Computed values

DFT (r2SCAN) predicts that Hf2Cu3Au [P4mm] has a modulus of rigidity of 42.2 GPa, a Young's modulus of 116 GPa, a Poisson ratio of 0.37, a mass density of 13 g/cm^3, a B of 153 GPa and a universal anisotropy index A^U of 6.2.